Calculations on B at a vacancy trap on the Al sublattice of tetragonal Ru$_2$Al$_3$ (space group I4/mmm) (the lowest of the inequivalent Al sites, B next to 4 Ru and 1 Al, including the vacancy's formation, B taken from B2H6 with release of H2, removed Al referred to the pure element) with RPBE on rescaled r2SCAN geometries (remark: not checked against measurements) yield a solution energy (without zero-point energy) of 1.29 eV and a solution energy (with zero-point energy from r2SCAN) of 0.96 eV. With TASK, we obtain for an O vacancy near the interface of amorphous Al2O3 on SnO(001) (4.9 Å into the amorphous Al2O3 from interface 2, at a site bonded to 3 Al) (remark: one site in one model; a metastable level in HSE06; a lower structure may be missing; the same calculation in HSE06 missed its lab check) a transition level above valence band of SnO (+2/+1) of 0.13 eV. With rev-vdW-DF2, we obtain for NH$_2$ on the Al/Cu-terminated η2-CuAl(001) surface, with a the longest and b the shortest cell axis (remark: this method missed its lab check) a formation energy (against NH3(g) and H2(g)) of -1.26 eV. Calculations on trigonal Ni$_2$Al$_3$ (space group P$\bar{3}$m1) (D513 structure, in tension along [2-1-10], other stresses relaxed) with r²SCAN yield a strain energy (at 15% tensile strain) of 176.8 meV/atom. Calculations on Cl on O's site next to Sc on Zr's site in monoclinic ZrO2 (space group P21/c) (in its lowest form at each charge) with r²SCAN (remark: not checked against measurements) yield a relaxation volume (charge +2, Fermi level at the valence band top) of 5.9 Å³, a relaxation volume (charge +2, Fermi level at the conduction band bottom) of 6.2 Å³, a slope of the formation energy with tensile biaxial strain in the (001) plane (charge +2, Fermi level at the valence band top) of -102 meV/% and a slope of the formation energy with tensile strain under uniaxial stress along [100] (charge +2, Fermi level at the valence band top) of -9 meV/%. With HSE06 on r2SCAN geometries, we obtain for an O atom (of a hydroxyl; neighbours Zn at 2.01 Å (which has 4 O), Zn at 2.01 Å (4 O), Zn at 2.04 Å (4 O); H at 0.977 Å; 0.98 Å from the defect) at interstitial H (charge +1; as a hydroxyl; nearest metals Zn at 2.4 Å, Zn at 2.5 Å, Zn at 2.6 Å, Zn at 2.6 Å and Ga at 2.8 Å) in amorphous Ga-Zn oxide (Ga:Zn = 1:5) (remark: such values missed their lab check; a learned potential made the glass) a quadrupole coupling C_Q of ¹⁷O of -5.66 MHz and a field-gradient asymmetry η of 0.24. Calculations on a Ga atom (with a share of the trapped electrons; neighbours O at 1.90, 1.96 and 2.01 Å; nearest metal Ga at 2.62 Å; 1.43 Å from the defect) at an O vacancy with one H 2.9 Å away (charge -1; as H on metal; the missing O was bonded to 1 In and 2 Ga; the metals nearest to the vacant site are Ga at 1.4 Å, Ga at 1.6 Å, In at 2.2 Å, Ga at 2.8 Å and Ga at 3.5 Å) in In-Ga-Zn oxide (amorphous, 2:3:1 metal atomic ratio) with r²SCAN (remark: such values missed their lab check; a learned potential made the glass; metals trap two of the electrons, and in HSE06 such forms are almost never as stable as charge +1) yield a quadrupole coupling C_Q of ⁷¹Ga of -22.9 MHz and a field-gradient asymmetry η of 0.24. Calculations on the band of the Hf-O stretch of O bonded to three Hf and Si (one mode per cell) at the reacting site after the step O-H* + Si(nPr)Cl3 → O-Si(nPr)Cl2* + HCl on HfO$_2$($\bar{1}$11) (monoclinic, hydroxylated, terminal OH 2.3/nm², bridging OH 2.3/nm²) (1.3 nm² cell) with rev-vdW-DF2 (remark: not checked against measurements; the product may have lower forms; less sure, as it couples to atoms that were held) yield an infrared intensity (per cell, field normal to the surface) of 0.0 km/mol.